DFT results

Nb2CuRu (P4/mmm) by r²SCAN → bulk elastic modulus 205 GPa